Computed values

| compound | space group | case | functional | result |
|---|---|---|---|---|
| Sb1 V2 | I4/mmm | no spin | r2SCAN | volume 17.3 Å^3/atom |
| sphene (CaTiSiO5) | C2/c | - | r2SCAN | net spin moment 0.00 μB/atom |
| Ga2 N4 Si1 Zn1 | I-42m | - | HSE06 | calculated smallest direct gap 3.94 eV; calculated SOC-corrected band gap 3.94 eV |
| N2 Pb1 Sc3 | P63/mmc | - | r2SCAN | formation energy -1.63 eV atom⁻¹ |